YUO4 (P4/mmm), +1.6% biaxial strain in the (001) plane / HSE (remark: doubtful) / calculated band gap: 0.0 eV
Pb2ZnWO6 (Fm-3m) / r²SCAN (remark: doubtful) / hole mass (harmonic mean over directions): 0.542 m_e
CaTiCl6 (R-3) / SevenNet-l3i5 (machine-learned potential) / elastic constant C44: 15.98 GPa / Poisson's ratio (Hill average): 0.170 / longitudinal speed of sound in a polycrystal: 3.382 km/s / transverse speed of sound in a polycrystal: 2.133 km/s / elastic Debye temperature: 234.4 K
delta-Ni2Al3 (P-3m1) / PET-OMat-S (machine-learned potential) / bulk modulus: 132 GPa
ordered W0.5Mo0.5O3, 2D sheet / r²SCAN / calculated smallest direct gap: 2.604 eV
CaGa2Bi2 (P63/mmc) / MACE-MPA-0 (machine-learned potential) / lowest optical phonon at the zone centre (negative if imaginary): 25.33 cm⁻¹
MgCo2BiO6 (R3), -2% biaxial strain in the (0001) plane / PET-OMAD-S (machine-learned potential) / volume: 10 Å³/atom
SnZn2SeS2 (C2/m) / r²SCAN / density: 4.811 g/cm³ / mean distance to the nearest neighbour: 2.466 Å / lattice constant a: 13.13 Å / lattice constant b: 7.109 Å / lattice constant c: 5.807 Å / β of the conventional cell: 91.04 °